Simulation summary

Crystal	Space group	System	Method	Remark	max. instantaneous d moment [Bohr magnetons]
Ni$_2$MoTe$_6$	No. 12	-	PBEsol+DMFT	not the ground state	2.314
Nb$_4$W$_2$CoNi	No. 166	+2% biaxial strain in the (0001) plane	PBEsol+DMFT	-	1.738
Pd$_3$PtNi$_6$	No. 6	Pm order with 18% unlike pairs	PBEsol+DMFT	-	1.061